Cd3Mg2S4Te (R3m, #160), (11-20) slab, 6.3 Å thick; optB88-vdW (remark: doubtful: it includes the strain energy of another functional's geometry); E_surf: 0.6 J/m2
Nb2Hf2CN2 (Imm2, #44), (100) slab, 6.6 Å thick; PET-MAD-S 1.6 (machine-learned potential); E_surf: 1.8 J/m2
strontium nickel silicide (SrNi2Si) (Pmmn, #59), (100) slab, 4.0 Å thick; GGA-PBEsol; E_surf: 1.4 J/m2
Li-Ca-Sn compound LiCaSn (P-6m2, #187), (11-20) slab, 9.7 Å thick; r²SCAN; E_surf: 0.8 J/m2
tetragonal GeP (I4mm), (110) surface, 10.0 Å film; PET-MAD-S 1.6 (machine-learned potential); E_surf: 0.5 J/m2
strontium calcium telluride (SrCaTe4) (P4/nbm, #125), (100) slab, 10.3 Å thick; LDA (remark: doubtful: it includes the strain energy of another functional's geometry); E_surf: 0.6 J/m2
Cr-Rh compound CrRh3 (P63/mmc, #194), (0001) slab, 8.4 Å thick; GGA-PBEsol; E_surf: 2.7 J/m2
Ru-Pd-Ga compound Ru5PdGa6 (Immm, #71), (001) slab, 19.1 Å thick; r²SCAN; E_surf: 1.9 J/m2
Ca6Mg2O (Fm-3m), (111) surface, 17.5 Å film; HSE (remark: doubtful: it includes the strain energy of another functional's geometry); E_surf: 0.6 J/m2
Y-Zr-Ru compound YZr4Ru5 (P4/mmm, #123), (110) slab, 6.9 Å thick; BEEF-vdW (remark: doubtful: it includes the strain energy of another functional's geometry); E_surf: 2.1 J/m2
Ni-Au-Zn compound Ni2AuZn (Pmmn, #59), (100) slab, 8.5 Å thick; HSE (remark: doubtful: it includes the strain energy of another functional's geometry); E_surf: 1.4 J/m2
RuRh8 (I4/mmm), (100) surface, 16.0 Å film; HSE (remark: doubtful: it includes the strain energy of another functional's geometry); E_surf: 2.6 J/m2
YRh2Zn4 (P42/mnm), (100) surface, 7.4 Å film; GGA-PBEsol; E_surf: 1.7 J/m2
LaRhBN (P4/nmm), (001) surface, 22.4 Å film; MS0 (remark: doubtful: it includes the strain energy of another functional's geometry); E_surf: 0.9 J/m2
AgYOSe (R-3m, #166), (11-20) slab, 7.9 Å thick; SevenNet-l3i5 (machine-learned potential); E_surf: 0.4 J/m2
Fe2NiP (I-4), (100) surface, 8.9 Å film; PET-OMat-S (machine-learned potential); E_surf: 2.0 J/m2
Y3NbRu4 (P4/mmm), (110) surface, 4.6 Å film; PET-OMat-S (machine-learned potential); E_surf: 1.3 J/m2
ilmenite-type MnNaCl3, (10-11) slab, 10.8 Å thick; GGA-PBEsol; E_surf: 0.3 J/m2
Cu2ZrS3 (C2/m), (001) surface, 19.2 Å film; BEEF-vdW (remark: doubtful: it includes the strain energy of another functional's geometry); E_surf: 0.4 J/m2
Ni-Al compound NiAl (P3m1, #156), (11-20) slab, 4.1 Å thick; GGA-PBEsol; E_surf: 1.9 J/m2
La3ScZn4 (P4/mmm), (110) surface, 12.3 Å film; HSE03 (remark: doubtful: it includes the strain energy of another functional's geometry); E_surf: 0.8 J/m2
VFeGa (I4mm), (110) surface, 18.1 Å film; HSE (remark: doubtful: it includes the strain energy of another functional's geometry); E_surf: 1.9 J/m2
scandium tantalum niobium carbide (Sc3TaNb2C6) (C2/m, #12), (010) slab, 14.3 Å thick; rev-vdW-DF2 (remark: doubtful: it includes the strain energy of another functional's geometry); E_surf: 3.3 J/m2
Ca-Ni-Ga compound CaNiGa2 (Cmcm, #63), (110) slab, 11.2 Å thick; HSE (remark: doubtful: it includes the strain energy of another functional's geometry); E_surf: 1.2 J/m2
yttrium sulfide (YS2) (C2/m, #12), (010) slab, 4.3 Å thick; GGA-PBEsol; E_surf: 0.7 J/m2
beryllium zinc telluride (BeZnTe2) (Pmc21, #26), (010) slab, 14.3 Å thick; r²SCAN; E_surf: 0.3 J/m2
Ti3Te (Pm-3m), (111) surface, 7.1 Å film; r²SCAN+SOC; E_surf: 1.4 J/m2
CaCu2S2 (P-3m1), (11-20) surface, 3.8 Å film; GGA-PBEsol; E_surf: 0.6 J/m2
Ta-W compound TaW3 (Immm, #71), (010) slab, 6.7 Å thick; EAM (force field); E_surf: 2.4 J/m2
Hf-Zr-Au-Ag compound HfZrAuAg (P4mm, #99), (110) slab, 7.3 Å thick; r²SCAN; E_surf: 1.7 J/m2
Cr-Ir-Co compound CrIrCo2 (Cmcm, #63), (001) slab, 4.0 Å thick; PET-OMat-S (machine-learned potential); E_surf: 2.4 J/m2
AlIn2PSb2 (I-4m2, #119), (100) slab, 6.6 Å thick; HSE; E_surf: 0.6 J/m2